DFT results

W_Hf substitutional defect near the interface of amorphous HfO2 on 1L WSe2, 2.7 Å into the amorphous HfO2 from interface 1, at a site bonded to 7 O by TASK (remark: one site in one model; the same calculation in HSE06 missed its lab check) -> trap level Et(+2/+1) measured from EV of the WSe2 monolayer 0.69 eV, trap level Et(+1/0) measured from EV of the WSe2 monolayer 1.28 eV